Calculated properties

Crystal & Symmetry & System & Method & Closest Ag···Ag contact [Å] & Smallest separation between any silver atom and its nearest rhodium neighbour [Å] & Closest Rh···Rh contact [Å] \\
\hline
rhodium & No. 225 & random substitution of rhodium by silver, concentration of 12.0 per 100 host sites & GGA-PBEsol & 2.67 & 2.66 & 2.56 \\